First-principles data

Formula; Symmetry; System; Method; Result
matlockite-type BaFI; P4/nmm, #129; substitutional S on the I site, S doping level: 25%; DFT (PBEsol); "total magnetic moment per cell 1 μ_B; highest spin moment of any atom 0.430 μ_B"
NaFeAlH6; P312, #149; neutral interstitial F atom, simulation box of 72 atoms; DFT (PBEsol); total magnetic moment per cell 1 μ_B
Li2AgMnCl6; P1, #1; neutral Cl self-interstitial, simulation box of 30 atoms; r2SCAN meta-GGA; "total magnetic moment per cell 11 μ_B; highest spin moment of any atom 3.781 μ_B"
MgMnCr4Se8; F-43m, #216; neutral Mg self-interstitial, simulation box of 28 atoms; LDA+U; "total magnetic moment per cell 36 μ_B; highest spin moment of any atom 4.403 μ_B"